the gas-phase abstraction Co(tmeda)Cl2 + NH2 → Co(CH3N(CH3)CH2CHN(CH3)CH3)Cl2 + NH3, tmeda: tetramethylethylenediamine
functional: ωB97X-D3(BJ)
length of the newly formed N–H bond in the second product: 1.01 Å
Mayer bond order (MBO) of the newly formed N–H bond in the second product: 1.00
N Hirshfeld charge (product 2): -0.33 e